DFT results

formula & space group & case & experimental value & method & result \\
\hline
AlIn$_{3}$N$_{4}$ & R3m, No. 160 & C-for-N substitution (site 1 of 4), 1 in 16 & - & PBEsol & lattice parameter a 3.406 Å; c-axis lattice parameter 33.91 Å; mean distance between the dopant and its 4 nearest neighbours 2.143 Å; volume change per atom 0.390 % \\
NbScSi & Fmmm, No. 69 & - & - & r²SCAN & lattice parameter a 5.160 Å; lattice parameter b 8.806 Å; c-axis lattice parameter 9.314 Å \\
ε-TaN & P$\bar{6}$2m, No. 189 & - & a = 5.191, c = 2.906 Å (ε, hexagonal), density = 14.1 g/cm³ (hexagonal, directly measured, not X-ray density) & PBE & lattice parameter a 5.226 Å; c-axis lattice parameter 2.922 Å; theoretical density 14.05 g/cm3; avg. NN distance r$_{NN}$ 2.093 Å; shortest interatomic distance 2.052 Å \\
CoNiB2 & Pmn21 & - & - & PBEsol & lattice parameter a 2.971 Å; lattice parameter b 5.347 Å; c-axis lattice parameter 3.877 Å; theoretical density 7.508 g/cm3; avg. NN distance r$_{NN}$ 1.942 Å; shortest interatomic distance 1.797 Å \\